{"compound": "51R-SiC", "space_group": "R3m", "system": "+1% biaxial strain in the (0001) plane", "method": "r²SCAN", "strain component in the direction normal to (0001) [%]": -0.165}
{"compound": "Mo4SSe7", "space_group": "P3m1", "system": "-1% biaxial strain in the (0001) plane", "method": "PBE+D3(BJ)", "strain component in the direction normal to (0001) [%]": 0.413}
{"compound": "CuAgBr2", "space_group": "P3m1", "system": "+0.5% biaxial strain in the (0001) plane", "method": "PBE", "strain component in the direction normal to (0001) [%]": -0.486}
{"compound": "ReW3S4Se4", "space_group": "P3m1", "system": "+1% biaxial strain in the (0001) plane", "method": "r2SCAN+D3(BJ)", "strain component in the direction normal to (0001) [%]": -0.586}
{"compound": "δ-WN", "system": "-0.8% biaxial strain in the (0001) plane", "method": "PBEsol", "strain component in the direction normal to (0001) [%]": 0.525}
{"compound": "PbSiN2", "space_group": "P3m1", "system": "-1% biaxial strain in the (0001) plane", "method": "PBE+D3(BJ)", "strain component in the direction normal to (0001) [%]": 0.045}
{"compound": "WMoS2Se2", "space_group": "P-6m2", "system": "+0.75% biaxial strain in the (0001) plane", "method": "PBE+D3(BJ)", "strain component in the direction normal to (0001) [%]": -0.265}
{"compound": "LiNaS2", "space_group": "P6_3/mmc", "system": "-3% biaxial strain in the (0001) plane", "method": "PBEsol", "strain component in the direction normal to (0001) [%]": 1.599}
{"compound": "Pb3Ba", "space_group": "R-3m", "system": "-2.25% biaxial strain in the (0001) plane", "method": "r²SCAN", "strain component in the direction normal to (0001) [%]": 1.306}
{"compound": "Nb5Ta3N8", "space_group": "P3m1", "system": "+3% biaxial strain in the (0001) plane", "method": "r²SCAN", "strain component in the direction normal to (0001) [%]": -0.938}
{"compound": "Fe3Y", "space_group": "R-3m", "system": "-1% biaxial strain in the (0001) plane", "method": "PBEsol", "strain component in the direction normal to (0001) [%]": 0.715}
{"compound": "MoWSe2Te2", "space_group": "P3m1", "system": "+0.75% biaxial strain in the (0001) plane", "method": "PBE+D3(BJ)", "strain component in the direction normal to (0001) [%]": -0.315}
{"compound": "Al4Te2SeS", "space_group": "P3m1", "system": "-0.8% biaxial strain in the (0001) plane", "method": "PBE+D3(BJ)", "strain component in the direction normal to (0001) [%]": 0.540}
{"compound": "AlIn2AsSb2", "space_group": "P3m1", "system": "+0.8% biaxial strain in the (0001) plane", "method": "PBEsol", "strain component in the direction normal to (0001) [%]": -0.491}
{"compound": "Fe2BiTiO6", "space_group": "R3", "system": "+1.5% biaxial strain in the (0001) plane", "method": "PBEsol", "strain component in the direction normal to (0001) [%]": -1.856}
{"compound": "wurtzite GaAs", "system": "-1.5% biaxial strain in the (0001) plane", "method": "PBEsol", "strain component in the direction normal to (0001) [%]": 0.655}
{"compound": "Al5InN6", "space_group": "P31m", "system": "-3% biaxial strain in the (0001) plane", "method": "PBE", "strain component in the direction normal to (0001) [%]": 1.599}
{"compound": "2H-WSSe", "system": "+2% biaxial strain in the (0001) plane", "method": "PBE+D3(BJ)", "strain component in the direction normal to (0001) [%]": -0.677}
{"compound": "Ta5MoN6", "space_group": "P-6m2", "system": "+2.4% biaxial strain in the (0001) plane", "method": "r²SCAN", "strain component in the direction normal to (0001) [%]": -0.893}
{"compound": "YLaO3", "space_group": "P-3m1", "system": "-3% biaxial strain in the (0001) plane", "method": "PBEsol", "strain component in the direction normal to (0001) [%]": 3.593}
{"compound": "β-quartz SiO2", "system": "+0.5% biaxial strain in the (0001) plane", "method": "PBEsol", "strain component in the direction normal to (0001) [%]": -0.604}
{"compound": "ZnMgO2", "space_group": "R3m", "system": "+1% biaxial strain in the (0001) plane", "method": "PBE", "strain component in the direction normal to (0001) [%]": -0.677}
{"compound": "Zn2SSe", "space_group": "P3m1", "system": "+2.25% biaxial strain in the (0001) plane", "method": "r²SCAN", "strain component in the direction normal to (0001) [%]": -1.223}
{"compound": "FeB2N3", "space_group": "R32", "system": "-2.4% biaxial strain in the (0001) plane", "method": "rev-vdW-DF2", "strain component in the direction normal to (0001) [%]": 2.004}